First-principles data

1. ordered Hf<sub>0.5</sub>Zr<sub>0.5</sub>Cl<sub>4</sub> (P-1): PBE+D3(BJ) volume 27.4 Å³/atom
2. In3AlO6 (R3), neutral Al interstitial, 40-atom cell, from the pure elements: GGA-PBE formation energy 1.26 eV
3. Pt<sub>2</sub>SSe<sub>2</sub>Te (Cm): GGA-PBEsol shortest distance between two atoms 2.415 Å
4. FeSbAs (Pmn2<sub>1</sub>), (100) face, 4.5 Å thin film: GGA-PBEsol (remark: doubtful) calculated band gap 0.00 eV
5. CrFe<sub>2</sub>Al (Fm-3m), (110) face, 7.9 Å thin film: GGA-PBE (remark: doubtful) calculated band gap 0.00 eV
6. Al5PAs4 (R3m), (11-20) surface, 8.0 Å film: GGA-PBE surface energy 0.72 J/m2
7. ordered Sn<sub>0.5</sub>Ge<sub>0.5</sub>Se (Pmc2<sub>1</sub>), ultrathin sheet, 2 monolayers: LDA (remark: doubtful) electron affinity 4.29 eV
8. Sr<sub>2</sub>HfTiO<sub>6</sub> (I4/m): MACE-MPA-0 (machine-learned potential) highest zone-centre vibration of the computed cell 795.3 cm⁻¹
9. MnP, thin film exposing the (100) face, film thickness ~8 Å: LDA work function 5.16 eV
10. YScN<sub>2</sub> (P4/mmm): r²SCAN calculated smallest direct gap 0.448 eV
11. MgHg<sub>2</sub> (I4/mmm), (110) face, 5.5 Å thin film: GGA-PBE work function 3.98 eV
12. SiO<sub>2</sub>, thin film exposing the (100) face, ~8 Å thick, outermost O replaced by S: GGA-PBEsol electron affinity 2.17 eV